Computed values

At the transition-state theory on rev-vdW-DF2//r2SCAN+rVV10 level, the reaction CHO2* + H2O → HCOOH + OH* at a full inhibitor layer of HCOOH (bound by HCOOH → CHO2* + ½ H2; 7.6 per nm²) on clean Ru(0001) (1.57 nm² periodic slab, gas held at 10 Pa) (remark: r2SCAN+rVV10 missed its lab check on layers' densities and losses; other bonds change too) shows a log10 of the net turnover frequency in s⁻¹ at 150 °C, neglecting competing reactions of -11.6, a log10 of the net turnover frequency in s⁻¹ at 250 °C, neglecting competing reactions of -9.4, a log10 of the net turnover frequency in s⁻¹ at 350 °C, neglecting competing reactions of -7.8 and a log10 of the net turnover frequency in s⁻¹ at 450 °C, neglecting competing reactions of -6.7.
According to transition-state theory on ωB97M-V//r2SCAN+rVV10, the reaction O-H* + AsH3 → O-AsH2* + H2 on dehydrated amorphous SiO2 with 1.4 free OH groups per nm² and strained, exposed Si atoms (1.45 nm² periodic slab, gas held at 10 Pa) (remark: r2SCAN+rVV10 missed its lab check on sticking probabilities; one patch of a glass that a learned potential made; the slab has a lower form; with estimated vibrations) has a log10 of the net turnover frequency in s⁻¹ at 150 °C, neglecting competing reactions of -26.0, a log10 of the net turnover frequency in s⁻¹ at 250 °C, neglecting competing reactions of -20.8, a log10 of the net turnover frequency in s⁻¹ at 350 °C, neglecting competing reactions of -17.2 and a log10 of the net turnover frequency in s⁻¹ at 450 °C, neglecting competing reactions of -14.6.
At the transition-state theory on r2SCAN+rVV10 level, the reaction MoO2Cl2 → MoO2Cl* + Cl* at a full inhibitor layer of acetylacetone (enol) (bound by Hacac → C5H7O2* + H*; 2.6 per nm²) on clean TiSi2(001) with the C54 structure (1.57 nm² periodic slab, gas held at 10 Pa) (remark: not checked against measurements; from a constrained structure, not a true saddle; other bonds change too; the adsorbed precursor is ionized, so this holds only at about one per cell; the inhibitors move aside, over an unknown barrier; the product can fall back, so it assumes a further step that takes 1 s; the slab has a lower form; the top may be a constrained point on the way into the layer; with estimated vibrations) shows a log10 of the net turnover frequency in s⁻¹ at 250 °C, neglecting competing reactions of 3.5, a log10 of the net turnover frequency in s⁻¹ at 400 °C, neglecting competing reactions of -0.3 and a log10 of the net turnover frequency in s⁻¹ at 550 °C, neglecting competing reactions of -2.8.
According to transition-state theory on ωB97M-V//r2SCAN+rVV10, the reaction O-H* + HfCp(NMe2)3 → O-Hf(C5H5)(NMe2)2* + HNMe2 (HfCp(NMe2)3 = (cyclopentadienyl)tris(dimethylamido)hafnium) at a full inhibitor layer of (dimethylamino)trimethylsilane (bound by SiMe3(NMe2) + H* → SiC3H9* + C2H7N; 2.5 per nm²), less one molecule per cell, on non-crystalline HfO2 with 6.7 surface OH groups per square nanometer (1.19 nm² periodic slab, gas held at 10 Pa) (remark: not checked against measurements; one patch of a glass that a learned potential made; with estimated vibrations) has a log10 of the net turnover frequency in s⁻¹ at 150 °C, neglecting competing reactions of -0.6, a log10 of the net turnover frequency in s⁻¹ at 250 °C, neglecting competing reactions of -1.8 and a log10 of the net turnover frequency in s⁻¹ at 350 °C, neglecting competing reactions of -2.7.
According to transition-state theory on optB88-vdW//r2SCAN+rVV10, the reaction Ta(NMe2)5 → Ta(NMe2)4* + NMe2* (Ta(NMe2)5 = pentakis(dimethylamido)tantalum) at a full inhibitor layer of acetylacetone (enol) (bound by Hacac → C5H7O2* + ½ H2; 2.7 per nm²) on bare Cu(111) (1.48 nm² cell, gas at 10 Pa) (remark: not checked against measurements; a product has no bond to the surface, and might desorb; an unconfirmed saddle; the inhibitors move aside, over an unknown barrier; the product can fall back, so it assumes a further step that takes 1 s; with estimated vibrations) has a log10 of the net turnover frequency in s⁻¹ at 150 °C, neglecting competing reactions of -24.3, a log10 of the net turnover frequency in s⁻¹ at 250 °C, neglecting competing reactions of -22.5 and a log10 of the net turnover frequency in s⁻¹ at 350 °C, neglecting competing reactions of -21.3.
At the transition-state theory on r2SCAN+rVV10 level, the reaction [C2H3O2]* + Mo(cht)(CO)3 → [C2H3O2]Mo(cht)(CO)2* + CO (Mo(cht)(CO)3 = tricarbonyl(cycloheptatriene)molybdenum) at a full inhibitor layer of acetic acid (bound by AcOH → C2H3O2* + ½ H2; 7.4 per nm²), less one molecule per cell, on clean W(110) (1.48 nm² periodic slab, gas held at 10 Pa) (remark: not checked against measurements; a lower path may exist; from a constrained structure, not a true saddle; with estimated vibrations) shows a log10 of the net turnover frequency in s⁻¹ at 150 °C, neglecting competing reactions of -23.6, a log10 of the net turnover frequency in s⁻¹ at 250 °C, neglecting competing reactions of -20.0 and a log10 of the net turnover frequency in s⁻¹ at 350 °C, neglecting competing reactions of -17.5.
At the transition-state theory on HSE06-D3(BJ)//r2SCAN+rVV10 level, the reaction [CHO2]* + MoCl5 → Cl* + [CHO2]MoCl4* at a full inhibitor layer of HCOOH (bound by HCOOH + OH* → CHO2* + H2O; 4.5 per nm²) on non-crystalline Al2O3 with 7.2 surface OH groups per square nanometer (1.11 nm² periodic slab, gas held at 10 Pa) (remark: not checked against measurements; an unconfirmed saddle; in the adsorbed product the ligand only bridges to the surface; one patch of a glass that a learned potential made; the product can fall back, so it assumes a further step that takes 1 s; the slab has a lower form; with estimated vibrations) shows a log10 of the net turnover frequency in s⁻¹ at 250 °C, neglecting competing reactions of -9.0, a log10 of the net turnover frequency in s⁻¹ at 400 °C, neglecting competing reactions of -10.2 and a log10 of the net turnover frequency in s⁻¹ at 550 °C, neglecting competing reactions of -10.9.
According to transition-state theory on r2SCAN+rVV10, the reaction [C5H7O2]* + MoO2Br2 → Br* + [C5H7O2]MoO2Br at a full inhibitor layer of acetylacetone (enol) (bound by Hacac + NH2* → C5H7O2* + NH3; 3.4 per nm²) on amorphous Si3N4 with 4.3 NH2 and 4.3 NH per nm² (1.16 nm² cell, gas at 10 Pa) (remark: not checked against measurements; a higher saddle may lie on the way; its edge-sharing tetrahedra may be unusually reactive; one patch of a glass that a learned potential made; the slab has a lower form; with estimated vibrations) has a log10 of the net turnover frequency in s⁻¹ at 250 °C, neglecting competing reactions of -24.6, a log10 of the net turnover frequency in s⁻¹ at 400 °C, neglecting competing reactions of -19.2 and a log10 of the net turnover frequency in s⁻¹ at 550 °C, neglecting competing reactions of -15.7.
At the transition-state theory on r2SCAN+rVV10 level, the reaction MoO2Cl2 → MoO2Cl* + Cl* at a full inhibitor layer of methanesulfonic acid (bound by MeSO3H → CH3SO3* + ½ H2; 5.9 per nm²), less one molecule per cell, on clean Mo(110) (1.54 nm² periodic slab, gas held at 10 Pa) (remark: not checked against measurements; its electronic state is in doubt; the inhibitors move aside, over an unknown barrier; the product can fall back, so it assumes a further step that takes 1 s; the reference layer relaxed to a lower form; with estimated vibrations) shows a log10 of the net turnover frequency in s⁻¹ at 250 °C, neglecting competing reactions of -7.1, a log10 of the net turnover frequency in s⁻¹ at 400 °C, neglecting competing reactions of -8.7 and a log10 of the net turnover frequency in s⁻¹ at 550 °C, neglecting competing reactions of -9.7.
According to transition-state theory on optB88-vdW//r2SCAN+rVV10, the reaction [C4H12NSi]* + Mo(NMe2)4 → NMe2* + [C4H12NSi]Mo(NMe2)3* (Mo(NMe2)4 = tetrakis(dimethylamido)molybdenum) at a full inhibitor layer of bis(dimethylamino)dimethylsilane (bound by SiMe2(NMe2)2 → SiC4H12N* + C2H6N*; 1.1 per nm²) on pristine TiN(100) (1.78 nm² periodic slab, gas held at 10 Pa) (remark: not checked against measurements; a higher saddle may lie on the way; from a constrained structure, not a true saddle; its electronic state is in doubt; with estimated vibrations) has a log10 of the net turnover frequency in s⁻¹ at 150 °C, neglecting competing reactions of -46.8, a log10 of the net turnover frequency in s⁻¹ at 250 °C, neglecting competing reactions of -39.1 and a log10 of the net turnover frequency in s⁻¹ at 350 °C, neglecting competing reactions of -33.9.
According to transition-state theory on HSE06-D3(BJ)//r2SCAN+rVV10, the reaction O-H* + Ru(tmm)(CO)3 → O-Ru(CO)3(tmm·H)* (Ru(tmm)(CO)3 = tricarbonyl(trimethylenemethane)ruthenium) at a full inhibitor layer of 3-hexyne (bound by hexyne + H* → C6H11*; 2.7 per nm²), less one molecule per cell, on non-crystalline TiO2 with 4.1 surface OH groups per square nanometer (1.46 nm² periodic slab, gas held at 10 Pa) (remark: not checked against measurements; one patch of a glass that a learned potential made; the product can fall back, so it assumes a further step that takes 1 s; with estimated vibrations) has a log10 of the net turnover frequency in s⁻¹ at 150 °C, neglecting competing reactions of -8.6, a log10 of the net turnover frequency in s⁻¹ at 250 °C, neglecting competing reactions of -8.9 and a log10 of the net turnover frequency in s⁻¹ at 350 °C, neglecting competing reactions of -9.7.
According to transition-state theory on ωB97M-V//r2SCAN+rVV10, the reaction O-H* + HfCl4 → O-HfCl3* + HCl at a full inhibitor layer of bis(dimethylamino)dimethylsilane (bound by SiMe2(NMe2)2 + H* → SiC4H12N* + C2H7N; 2.3 per nm²) on hydroxylated monoclinic ZrO2(-111), with 4.5 bridging OH per nm² (1.33 nm² cell, gas at 10 Pa) (remark: not checked against measurements; a higher saddle may lie on the way; from a constrained structure, not a true saddle; other bonds change too; the reference layer relaxed to a lower form; the true top may be higher; with estimated vibrations) has a log10 of the net turnover frequency in s⁻¹ at 150 °C, neglecting competing reactions of -27.7, a log10 of the net turnover frequency in s⁻¹ at 250 °C, neglecting competing reactions of -22.5 and a log10 of the net turnover frequency in s⁻¹ at 350 °C, neglecting competing reactions of -18.9.